DFT results

[HSE06 hybrid DFT] Hf5AlPb2, (101) film, about 7 Å thick, with Bi for the outermost Pb: theoretical Eg = 0.00 eV
[DFT (PBEsol)] omega-Ti, substitutional platinum dopant (Pt_{Ti}) (14-fold site), on 1 of 36 sublattice sites: density of states within about 0.4 eV of the Fermi energy = 1.155 states/eV per atom
[rVV10] SnGe4SiN8 [I-4], aluminum-for-germanium substitution (Al_{Ge}), on 1 of 8 sublattice sites: net magnetic moment of the simulation cell (spin only) = 0.985 Bohr magnetons, maximum atom-resolved spin moment = 0.092 Bohr magnetons
[r²SCAN+rVV10] Mg2CrMn3S8 [R-3m], arsenic-for-sulfur substitution (As_{S}) (next to 1 Mg and 3 Mn), on 1 of 16 sublattice sites: substitutional energy = 1.57 eV
[PET-OMAD-S (machine-learned potential)] SrIr5Zn7 [C2], neutral Ir vacancy (next to 4 Ir and 6 Zn), 26-atom cell, from the pure elements: defect formation enthalpy ΔHf = 1.23 eV
[DFT (PBEsol)] HfTa5Mn6 [Cmmm], (010) surface, 19.4 Å film: average distance from each atom to its closest neighbor = 2.598 Å, distance between the top and bottom atomic planes of the slab = 17.21 Å, shortest interatomic distance d_min = 2.562 Å
[r²SCAN+D3(BJ)] Sb2AsTeSe [C2/m]: density of states within about 0.4 eV of the Fermi energy = 0.147 states/eV per atom, formation energy referenced to the C2/m phases of Sb2AsTe2 and Sb2AsSe2 = 15.96 meV/atom
[DFT (PBEsol)] HfZr2SiC4 [P3m1], (11-20) facet, film thickness 5.2 Å: VBM depth below vacuum = 3.15 eV